Computed values

tetragonal (P42/nmc) ZrO2 with La on 6.25% of the cation sites and compensating vacancies on 1.56% of the O sites, clamped to the polar phase's (111) plane at 0% biaxial strain, in its own lowest orientation, one quasi-random Zr30La2O63 cell | DFT-PBEsol (remark: the same calculation in r2SCAN+rVV10 missed its lab check) | energy difference from the polar Pca2_1 film, E − E_film(Pca2_1): 0.9 meV per formula unit
a-SiO2 with 4.1 surface OH sites per nm², band of the symmetric C-H stretch of CH3 bonded to C (mixed with the symmetric C-H stretch of CH2 bonded to C and O; one mode per cell) at the reacting site after the step O-H* + SiMe3(OEt) → O-SiMe2(OEt)* + CH4, computational cell 1.5 nm² in area | r²SCAN+rVV10 (remark: such values missed their lab check in r2SCAN+rVV10; one small patch, and a learned potential made the glass; the product may have lower forms) | band position (harmonic approximation): 3027 cm-1 | anharmonic wavenumber estimated from a Morse potential: 2901 cm-1 | harmonic frequency with H replaced by D: 2175 cm-1
iridium oxide (P42/mnm), Be_{i} defect | DFT-r2SCAN (remark: not checked against measurements) | solution energy of Be relative to bulk Be: -2.05 eV
monoclinic hafnia (P21/c), (C_{O} + Li_{i}) complex, charge -1, on the O site with 4 Hf at 2.14 to 2.25 Å, atom: Hf with 6 O at 2.11 to 2.31 Å, 1 C at 2.13 Å and 1 Li at 2.40 Å, 2.1 Å from the defect | HSE06 ΔSCF on r²SCAN geometries (remark: such values missed their lab check, which had only other elements; the frozen core may make Hf's shifts 10 to 20% too large) | Hf 4f core-level shift (CLS) referenced to the ideal bulk crystal: -1.27 eV
the reaction SiH2OC(CH3)(CHC(CH3)(O))* → acac* + SiH2* on Ru(10-11), acac: acetylacetonate | harmonic transition-state theory on r²SCAN+rVV10//rev-vdW-DF2 (remark: the same calculation in rev-vdW-DF2 missed its lab check on barriers; the barrier may be too low, as DFT didn't follow the whole path) | log10 of the forward rate constant in s⁻¹ at 200 °C: 12.4 | log10 of the forward rate constant in s⁻¹ at 300 °C: 12.5 | log10 of the forward rate constant in s⁻¹ at 400 °C: 12.6
OH/H-terminated Ge(100)-(2×1) (one of each per dimer, all OH on the same side of the dimer row), band of the bend of OH bonded to Ge (the lower in wavenumber of 2 such; one mode per cell) at the reacting site after the step O-H* + SiMe3(NMe2) → O-SiMe3* + HNMe2, computational cell 1.3 nm² in area | r²SCAN+rVV10 (remark: not checked against measurements; the product may have lower forms) | surface-normal component of the infrared intensity per cell: 31 km/mol
the aqueous oxidation of the Ga-Sb bond of GaCl2(H2O)-SbH2 (a cluster model of GaSb) by H2O2, 3 further explicit waters, etchant at 1 mol/L, a second alternative to the lowest path found, multistep oxidation | r²SCAN-D4/SMD//B3LYP-D4 (remark: this method missed its lab check; the vibrations don't confirm a saddle; the metal has fewer neighbors than in many solids, so may react far more easily than its film; the metal may hold too few waters; ωB97M-V's barriers on metals are below measured ones) | effective activation Gibbs energy at 25 °C (maximum rise above the lowest preceding minimum, reactants included): 51.1 kJ mol⁻¹
bare Ag(111), ordered monolayer of the alcohol C10H5F17O (R-OH → RO* + ½ H2, R = 1H,1H,2H,2H-perfluorodecyl), 3.47 molecules per nm², 1 per cell | rev-vdW-DF2 (remark: this kind of calculation missed its lab check; such changes were mostly too negative) | ΔWF upon coating: 1.25 eV
Si0.5Ge0.5(100) terminated with OH on the Si and H on the Ge of every mixed Si–Ge dimer, in an alternating arrangement along the row, recoil ejection of GeH from the surface, kick along the outward normal to the group GeH as a whole, which has 1 Ge-Ge and 2 Ge-Si bonds to the surface and whose Ge lies 2.12 Å below the highest atom, 1.22 nm² cell at 0 K, one trajectory after a recoil of 8.166 eV, the departing fragment being the kicked atoms with any ligands that hung on them, less any that have broken away | r²SCAN molecular dynamics | total on-site magnetic moment of the departing fragment's atoms at 144.74 fs: 0.74 μ_B | total on-site magnetic moment of the departing fragment's atoms at 182.16 fs: 0.76 μ_B
tantalum(V) nitride (Cmcm), Gd_{Ta} defect, Wyckoff 4c, CN = 6 (N), d_avg = 2.08 Å, μi = μi(elemental phase) | rev-vdW-DF2 with HSE06 band edges (remark: a lower state may be missing; the guest's 4f shell is frozen; not checked against measurements) | formation energy (EF = Eg/2): 1.40 eV | q minimizing the formation energy E_f(q) at EF = Eg/2 above the VBM: -2 e
clean hexagonal La2O3(0001), Si atom (bonded to 3 C and Cl) of intact adsorbed SiMe3Cl, adsorbed at an areal density of 0.83/nm² | r²SCAN ΔSCF on r²SCAN+rVV10 geometries (remark: not checked against measurements; at best metastable, as a reacted form is lower) | ΔEIS(Si 2p3/2) relative to Si bonded to 3 C and Cl in gaseous SiMe3Cl: 0.54 eV
substitutionally Hf-doped Zn2SnO4 (P4122) (12.5% of Zn sites, 3.1×10²¹ cm⁻³), periodic array of neutral dopants, site beside 6 O, at the undoped r2SCAN lattice, a competing form, site symmetry 2 | DFT-r2SCAN (remark: not checked against measurements) | ΔE vs. the preferred site-symmetry-1 configuration: 0.05 eV | average distance from Hf to its nearest neighbors: 2.074 Å | shortest distance from Hf to an atom in its first coordination shell: 2.008 Å | longest Hf nearest-neighbor bond length: 2.126 Å | displacement Δr of Hf relative to the host lattice site: 0.01 Å